First-principles data

compound	case	theory	remark	result
InGaZnO4 (amorphous, quench rate = 3 K/ps)	O atom (bonded to 1 In, 1 Ga and 1 Zn at 1.85 to 2.22 Å), non-defective cell, melt-quench realization 5	HSE06 on r²SCAN geometries	such values missed their lab check; a learned potential made the glass	¹⁷O quadrupolar coupling constant C_Q 3.82 MHz
a-In-Zn-O (cation ratio In:Zn = 1:5)	O atom (bonded to 2 In and 1 Zn; 3.04 Å from the defect) at an O vacancy (charge +2; the missing O was bonded to 3 In and 2 Zn; nearest metals In at 2.5 Å, In at 2.5 Å, Zn at 2.5 Å, In at 2.6 Å and Zn at 2.7 Å)	LAK on r²SCAN geometries	such values missed their lab check; a learned potential made the glass	¹⁷O quadrupolar coupling constant C_Q 4.77 MHz
amorphous In-Ga-Zn oxide (In:Ga:Zn = 1:3:6)	O atom (bonded to 1 Ga and 3 Zn; 3.76 Å from the defect) at interstitial H (charge +1; as a hydroxyl; nearest metals Ga at 2.4 Å, In at 2.6 Å, In at 2.6 Å, Zn at 2.7 Å and Zn at 2.9 Å)	HSE06 on r²SCAN geometries	such values missed their lab check; a learned potential made the glass	¹⁷O quadrupolar coupling constant C_Q -2.27 MHz
amorphous mixed oxide of indium, gallium and zinc in the atomic proportions 1:3:2	O atom (bonded to 2 Ga and 1 Zn at 1.88 to 1.93 Å), non-defective cell, melt-quench realization 1	r²SCAN	such values missed their lab check; a learned potential made the glass	¹⁷O quadrupolar coupling constant C_Q 6.00 MHz; asymmetry parameter of the nuclear quadrupole interaction 0.35
a-In-Ga-O (cation ratio In:Ga = 1:1)	O atom (bonded to 3 In and 1 Ga; 3.55 Å from the defect) at interstitial H (charge +1; as a hydroxyl; nearest metals Ga at 2.4 Å, In at 2.7 Å, In at 2.8 Å, Ga at 3.1 Å and Ga at 3.3 Å)	HSE06 on r²SCAN geometries	such values missed their lab check; a learned potential made the glass	¹⁷O quadrupolar coupling constant C_Q -2.54 MHz
amorphous mixed oxide of indium, gallium and zinc in the atomic proportions 5:1:6	O atom (bonded to 1 In and 3 Zn at 1.97 to 2.13 Å), non-defective cell, melt-quench realization 4	r²SCAN	such values missed their lab check; a learned potential made the glass	¹⁷O quadrupolar coupling constant C_Q 3.02 MHz; asymmetry parameter of the nuclear quadrupole interaction 0.38
amorphous mixed oxide of indium, gallium and zinc in the atomic proportions 1:1:2	O atom (bonded to 1 In, 1 Ga and 2 Zn; to 1 In, 1 Ga and 1 Zn without the defect; 3.98 Å from the defect) at interstitial H (charge -1; as a hydroxyl; nearest metals Zn at 2.3 Å, Zn at 2.4 Å, In at 2.5 Å, Zn at 2.8 Å and Zn at 3.1 Å)	LAK on r²SCAN geometries	such values missed their lab check; a learned potential made the glass; metals trap two of the electrons, and in HSE06 such forms are almost never as stable as charge +1	¹⁷O quadrupolar coupling constant C_Q 2.15 MHz
amorphous mixed oxide of indium, gallium and zinc in the atomic proportions 1:2:1	O atom (bonded to 1 In and 2 Ga; 3.22 Å from the defect) at an O vacancy (charge +2; the missing O was bonded to 1 In and 2 Ga; nearest metals In at 1.8 Å, Ga at 1.9 Å, Ga at 2.2 Å, Ga at 3.5 Å and Zn at 3.7 Å)	r²SCAN	such values missed their lab check; a learned potential made the glass; includes a lasting rearrangement of the glass	¹⁷O quadrupolar coupling constant C_Q 4.53 MHz; asymmetry parameter of the nuclear quadrupole interaction 0.28